Simulation summary

crystal & space group & case & theory & remark & specific surface energy [J/m²] & experiment \\
\hline
baddeleyite-type HfO$_{2}$ & - & (001) surface plane, 10.3 Å thin film & PBE & doubtful: it includes the strain energy of another functional's geometry & 1.38 & - \\
magnesium zinc oxide MgZn$_{5}$O$_{6}$ & P31m & (10$\bar{1}$0) surface plane, 4.9 Å thin film & PBE+D3 & doubtful: it includes the strain energy of another functional's geometry & 1.29 & - \\
B2 PtAl & Pm$\bar{3}$m & (110) surface plane, 17.3 Å thin film & MEAM (force field) & - & 1.85 & - \\
Ti & P6/mmm & (11-20) surface, 6.8 Å film & PBE & doubtful: it includes the strain energy of another functional's geometry & 2.28 & Ti (phase not stated): mean surface energy 1.7 J/m² (high temperature, printed temperature unit doubtful) \\
hafnium titanium silicide HfTiSi$_{2}$ & Pmc2$_{1}$ & (010) surface plane, 15.4 Å thin film & optB88-vdW & doubtful: it includes the strain energy of another functional's geometry & 2.48 & - \\
intermetallic IrCoAl$_{2}$ & P4/mmm & (110) surface plane, 8.3 Å thin film & PBEsol & - & 2.33 & - \\
lanthanum aluminum oxide LaAlO$_{3}$ & I4/mcm & (100) surface plane, 10.8 Å thin film & PBEsol+D3 & doubtful: it includes the strain energy of another functional's geometry & 1.94 & - \\
intermetallic HfTi$_{3}$ & Imm2 & (100) surface plane, 9.0 Å thin film & revPBE & doubtful: it includes the strain energy of another functional's geometry & 1.84 & - \\
Bi$_{2}$O$_{2}$S & I4/mmm & (100) surface plane, 5.7 Å thin film & PBEsol & - & 0.89 & - \\
rock-salt CsF & - & (110) surface plane, 8.4 Å thin film & LDA & doubtful: it includes the strain energy of another functional's geometry & 0.33 & - \\
In$_{3}$Ga$_{2}$P$_{3}$As$_{2}$ & R3m & (11$\bar{2}$0) surface plane, 4.1 Å thin film & PET-OMat-S (machine-learned potential) & - & 0.42 & - \\
HgZnSSe & R3m & (11$\bar{2}$0) surface plane, 4.1 Å thin film & PBEsol & - & 0.25 & - \\
intermetallic SrCu$_{2}$Ga & R$\bar{3}$m & (11$\bar{2}$0) surface plane, 8.4 Å thin film & PBE & doubtful: it includes the strain energy of another functional's geometry & 0.90 & - \\
CuTiO2 & R-3m & (11-20) surface, 5.8 Å film & SevenNet-l3i5 (machine-learned potential) & - & 0.90 & - \\
VMoN2 & P-6m2 & (11-20) surface, 7.1 Å film & LDA & doubtful: it includes the strain energy of another functional's geometry & 3.18 & - \\
fluorite-type PtSn$_{2}$ & - & (111) surface plane, 14.9 Å thin film & MACE-MPA-0 (machine-learned potential) & - & 0.52 & - \\
stishovite (SiO2) & P42/mnm & (110) surface, 14.7 Å film & PBE+D3(BJ) & doubtful: it includes the strain energy of another functional's geometry & 1.76 & SiO2 (amorphous): mean surface energy 0.259 J/m² (296 K, heat of solution) \\
niobium arsenide NbAs & I4$_{1}$md & (100) surface plane, 5.2 Å thin film & SCAN & doubtful: it includes the strain energy of another functional's geometry & 2.46 & - \\
lithium lanthanum antimonide LiLaSb$_{2}$ & P4/nmm & (100) surface plane, 4.3 Å thin film & SevenNet-0 (machine-learned potential) & - & 0.63 & - \\
intermetallic Sc$_{2}$Ni$_{2}$Sn & P4/mbm & (100) surface plane, 3.6 Å thin film & r²SCAN & doubtful: it includes the strain energy of another functional's geometry & 1.55 & - \\
platinum palladium fluoride PtPdF$_{8}$ & C2 & (100) surface plane, 10.1 Å thin film & PET-MAD-S 1.6 (machine-learned potential) & - & 0.62 & - \\
WC-type NbN & - & (11$\bar{2}$0) surface plane, 7.4 Å thin film & PBE & - & 2.87 & - \\
BiTaO4 & I41/amd & (110) surface, 10.6 Å film & PBE & - & 0.53 & - \\
c-BAs & - & (110) surface plane, 10.2 Å thin film & PBE & - & 1.46 & - \\